First-principles data

Task: estimate the HSE06 result for Al2Pt4TiSc in P4/mmm, #123.
Answer: formation energy -1.2 eV/atom

Q: What does PET-OMat-S (machine-learned potential) give for AuNiTi4 in P4/mmm, #123?
A: The formation energy is -0.3 eV/atom.

Task: estimate the PBEsol result for Sr2HfS4 in I4/mmm.
Answer: formation energy -1.9 eV/atom

Task: estimate the MS2 result for AuAgCs2Te2 in P-6m2, #187 (remark: doubtful: it includes the strain energy of another functional's geometry).
Answer: formation energy -0.7 eV/atom

Task: estimate the LDA result for Sn5Ge4C3 in Cm, #8.
Answer: formation energy 0.5 eV/atom

Q: What does vdW-DF3-opt1 give for ZrTe2Cl2 in C2/m, #12?
A: The formation energy is -1.3 eV/atom.

Q: What does SCAN give for WTiCAs in P-6m2, #187?
A: The formation energy is -0.5 eV/atom.

Q: What does r2SCAN give for AuAgMg4Eu2 in Amm2, #38?
A: The formation energy is -0.4 eV/atom.